Q: What does r2SCAN+rVV10 give for Br adsorbed on clean Ru(10-10), coverage 1.1 nm⁻² (0.92 nm² cell) (remark: r2SCAN+rVV10's magnetism here may be an artefact)?
A: The average Bader charge on added Br atoms coordinated to 2 Ru is -0.39 e and the mean Br-Ru bond length for added Br bonded to 2 Ru is 2.528 angstrom.

Q: What does r2SCAN give for tetragonal (P42/nmc) ZrO2 with La on 6.25% of the cation sites and Cl on 3.12% of the anion sites (stress-free, one quasi-random Zr30La2O62Cl2 cell) (remark: the same calculation in r2SCAN+rVV10 missed its lab check; the tetragonal cell is distorted, and is tetragonal only on average)?
A: The energy above the polar orthorhombic phase (Pca2_1) is 16.0 meV per formula unit.

Task: estimate the r2SCAN-D4/SMD//B3LYP-D4 result for neutral Al–N bond hydrolysis in AlF$_{2}$(H$_{2}$O)–NHAl(OH)$_{2}$(H$_{2}$O) (AlN cluster model) in water (3 further explicit waters, in pure water, hydrolysis) (remark: this method missed its lab check; the change with temperature is unreliable; the metal has fewer neighbors than in many solids, so may react far more easily than its film; the metal may hold too few waters; ωB97M-V's barriers on metals are below measured ones; forms with a further bridge, which can be much lower, were left out).
Answer: log10 of the reaction rate per bond in 1/s from the Eyring equation for pure water at 80 °C 4.5 and log10 of the reaction rate per bond in 1/s from the Eyring equation for pure water at 160 °C 6.1

Q: What does rev-vdW-DF2//r2SCAN+rVV10 give for the reaction S(g) → S(surface) on initially bare Al(100), after adsorbing 3.1 S per nm² (1.27 nm² cell) (remark: r2SCAN+rVV10 missed its lab check; a rebuilt layer, which a real surface needn't reach)?
A: The avg. reaction energy, zero to current coverage is -5.09 eV.

Task: estimate the DD-PBE0 on HSE06 geometries result for a Ca–Ge defect pair (Ca$_\text{Al}$–Ge$_\text{Al}$) in corundum (alumina) (charge +1, spin 1/2, about C1 symmetry, nucleus: Ca with 6 O at 2.06 to 2.37 Å, part of the defect, 4.08 Å from the atom with the most spin) (remark: the isotropic part lacks core polarization).
Answer: a$_{iso}$ for calcium-43 -12.8 MHz and anisotropic ⁴³Ca hyperfine constant b (A∥ = a + 2b) -3.42 MHz

Q: What does harmonic transition-state theory on optB88-vdW//rev-vdW-DF2 give for the reaction HCHO* → HCO* + H* on Mo(110) precovered with 2.3 (Cp) per nm² (1.75 nm² cell) (remark: the same calculation in rev-vdW-DF2 missed its lab check on clean surfaces' barriers; any barrier to entering the layer is left out)?
A: The log10 of the reactive sticking coefficient at 300 °C, neglecting site blocking by the layer is 0.0.

Q: What does optB88-vdW//rev-vdW-DF2 give for CH$_{3}$ adsorbate on the Si-terminated (011) surface of PtSi (axis setting b < a < c) precovered with 17.7 Pt atoms per nm² (1.58 nm² cell) (remark: the same calculation in rev-vdW-DF2 missed its lab check on clean surfaces)?
A: The E$_{ad}$ (negative = bound) is -2.18 eV and the adsorption energy relative to that on the clean surface (positive = destabilized) is 0.82 eV.

Q: What does r2SCAN molecular dynamics give for one impact of a neutral 25 eV Ar atom on bare TiN(100) (incident along the normal, aimed at a point 0.1 Å from the highest atom, which is N, on a line that passes 0.10 Å from N at the top and 0.10 Å from Ti 2.2 Å below the top, slab at 0 K, at the moment of the greatest force on the projectile) (remark: one trajectory, not a mean)?
A: The force F exerted on the projectile is 20.7 eV/Å, the r$_{NN}$(projectile–N) is 1.66 angstrom, the depth of the incident particle beneath the highest host atom (negative when above) is -1.26 angstrom and the kinetic energy of the projectile is 10.52 eV.

Task: estimate the harmonic transition-state theory on rev-vdW-DF2 result for the surface reaction O$_{3}$_ads → O$_{2}$_ads + O_ads on Ir(211) with 1.8 × 10¹⁴ cm⁻² of preadsorbed CH$_{2}$CHCH$_{2}$ (1.09 nm² cell) (remark: this method missed its lab check on clean surfaces' barriers; a stray imaginary mode, so a lower structure may lie near; an adsorbed state may be short-lived; it may split as it lands; no saddle, as the path falls straight to the products).
Answer: log10(k$_{1}$/s⁻¹), forward step, T = 200 °C 12.2, log10(k$_{1}$/s⁻¹), forward step, T = 300 °C 12.2 and log10(k$_{1}$/s⁻¹), forward step, T = 400 °C 12.2

Task: estimate the r2SCAN+rVV10 result for a 4-atom ruthenium nucleus on the surface of monolayer MoTe$_{2}$ (unreacted with the surface) (remark: this method missed its lab check; rests on an intact structure that is metastable against reacting with the surface; the flat form isn't level).
Answer: energy of the heaped or upright form relative to the flat-lying form -0.25 eV

Task: estimate the ωB97M-V//ωB97X-D3(BJ) result for the gas-phase dissociation LaCp2H⁻ → LaCpH + Cp⁻ (remark: not checked against measurements).
Answer: ΔE$_{diss}$(0 K) 3.07 eV

Task: estimate the r2SCAN result for vacancy-assisted Cd migration in Ni$_{2}$Al$_{3}$ in P-3m1, No. 164 (starting from Cd on Ni's site and a vacancy of Ni, whose lowest pair has Cd moved to Al's site).
Answer: magnetic moment of Cd at the transition state 0 Bohr magnetons, V$_{rel}$ (saddle point) 16.1 Å³, minimum Cd-Al distance at the transition state 2.69 angstrom and minimum Cd-Ni distance at the transition state 2.75 angstrom